Calculated properties

Calculations on a Cu-on-In substitution (Cu_In) in InAl3As4 (P-43m, #215) (ordered alloy) with r²SCAN (remark: this charge state isn't settled) yield a Bader charge of the Cu atom in charge state +1 of 0.32 e and a Bader charge of the Cu atom in charge state 0 of 0.32 e.

With r2SCAN+rVV10, we obtain for a top Cu atom (originally bonded to 1 O) carrying 1 Cl and 2 CO (the surface has 1 H on its O atoms) on bare Cu2O(111) (1.24 nm² cell) (remark: a state may be metastable; its electronic state is in doubt) a Bader charge q of the copper atom of 0.56 e, a Q_Bader(ligands, total) of -0.79 e, an outward atomic displacement of Cu of 2.05 Å and a number of bonds still linking the Cu atom to the surface of 0.

With r2SCAN+rVV10, we obtain for a top Cu atom (originally bonded to 3 Cl) carrying 2 PMe3 on (110) surface of CuCl (periodic surface cell, 1.60 nm² in area) (remark: a state may be metastable; the whole slab distorted, so it may not be the real surface) a Bader charge q of the copper atom of 0.40 e, a Q_Bader(ligands, total) of 0.40 e, an outward atomic displacement of Cu of 2.32 Å, a minimum Cu-surface bond length of 2.49 Å and a number of bonds still linking the Cu atom to the surface of 2.